Simulation summary

NiSO4·H2O (C2/c)
functional: r²SCAN+U
calculated density: 3.34 g cm⁻³
E_compound − E_competing phases: -32 meV/atom
measured: density 3.357 g/cm³ (monoclinic, 293 K, X-ray density, powder X-ray diffraction)

Ba4Fe2Po2O11 (No. 8)
functional: DFT (r2SCAN)
formation energy per atom: -2.10 eV atom⁻¹

Sr2ZrReO6 (No. 26)
functional: DFT (r2SCAN)
volume: 13.2 Å^3/atom

manganese dioxide (No. 87)
functional: r²SCAN+U
energy lowering from the most stable collinear to a non-collinear spin structure: 0.0 meV per magnetic atom
frozen-geometry noncollinear (NCL) energy gain: 0.0 meV per magnetic atom
stabilisation energy of non-coplanar magnetic order with respect to the lowest-energy planar or collinear order: 0.0 meV per magnetic atom
stabilization energy of the most stable spin configuration found, collinear or not, relative to the trial's own configuration: 0.0 meV per magnetic atom
resultant moment per magnetic site with spin orientations relaxed: 0.00 μ_B
magnetisation μ₀M with spins free to rotate: 0.00 T

KNbWO6 (Imma)
functional: hybrid DFT (HSE06)
calculated E_gap: 4.11 eV

LuFe4Ge2 (No. 58)
functional: DFT-PBE
volume: 14.2 Å^3/atom

Ni3SnP6 (No. 15)
functional: a learned potential, which relaxed it where DFT didn't
average atomic volume at the MLIP-relaxed geometry: 16.32 Å^3/atom
ML-potential formation energy at its own relaxed geometry: -0.255 eV atom⁻¹
energy above the convex hull after relaxation with a machine-learned potential alone: 133 meV/atom

Hg2GeSe4 (I-4)
functional: r²SCAN+rVV10
calculated density: 7.09 g cm⁻³
E_compound − E_competing phases: -13 meV/atom
cohesive energy: 2.62 eV atom⁻¹
measured: density 7.223 g/cm³ (low-temperature tetragonal, 298 K, calculated from lattice parameters, X-ray)

Sr2CoMoO6 (No. 12)
functional: PBE+U
magnetic moment per atom: 0.00 Bohr magnetons per atom

sodium barium orthovanadate (No. 1)
functional: r²SCAN+U
magnetic moment per atom: 0.00 Bohr magnetons per atom

boron oxyfluoride (No. 29)
functional: DFT (r2SCAN)
formation energy per atom: -2.76 eV atom⁻¹
measured: B3O3F3 (phase not stated): formation enthalpy -2454 kJ/mol (298.15 K, solution calorimetry)

CaCu2Te2 (No. 164)
functional: hybrid DFT (HSE06)
calculated E_gap: 1.87 eV